C6H10S2 in P21/c, -1.5% (001) biaxial strain by r²SCAN+rVV10 => hole mass (harmonic mean over directions) 1.290 m_e
Hg2 S5 Se1 Zn4 in P3m1 by HSEsol => calculated band gap 0.78 eV